[optB88-vdW] tetragonal SrNi2Si2 (I4/mmm), -3.6% biaxial strain in the (001) plane: density of states within about 0.2 eV of the Fermi level = 0.596 states/eV per atom, energy relative to the unstrained cell = 20.93 meV/atom, mean in-plane stress, positive in tension = -5.502 GPa